First-principles data

We ran r2SCAN meta-GGA on F on O's site in amorphous In-Ga-Zn oxide (In:Ga:Zn = 1:1:2) (at an O site originally bonded to Zn at 1.93 Å, Zn at 2.01 Å, In at 2.08 Å, Zn at 2.11 Å, Fermi level at the conduction band minimum, against ½F2 and ½O2) (remark: a learned potential made the glass; not checked against measurements; one site in one model) and found that its formation energy (charge +1) is -1.17 eV. When wurtzite Al0.83Sc0.17N alloyed with Gd at 12.5% of the cation sites (stress-free, one quasi-random Al34Sc8Gd6N48 cell) is calculated with r²SCAN+rVV10 (remark: this method missed its lab check), the optical permittivity perpendicular to c is 5.05 and the optical permittivity along c is 5.25.